Within HISS, F on O's site in amorphous InGaZnO4 of low density (5.53 g/cm³) (mean over sites) (remark: a learned potential made the glass; not checked against measurements; some of the neutral vacancies are shallow in r2SCAN, and may ionise in a larger cell) is found to have a Fermi level, counted upwards from the conduction band minimum, at which the ion takes two electrons and parts into a neutral O vacancy and a distant ion (charge +1) of 0.13 eV.

Within HSE06 (relaxed in HSE06), a-InGaZnO (In:Ga:Zn = 5:1:6) with one O atom replaced by F (O site originally coordinated by three Zn at 1.94, 1.97 and 2.03 Å and one In at 2.10 Å) (remark: a learned potential made the glass; not checked against measurements; one site in one model) is found to have a Fermi level, counted upwards from the conduction band minimum, at which the ion takes two electrons and parts into a neutral O vacancy and a distant ion (charge +1) of 1.02 eV.